DFT (r2SCAN) run on La4YAl3O12 [P-1] finished: energy of mixing from LaYO3 and LaAlO3 in the Pnma structure = 71.62 meV/atom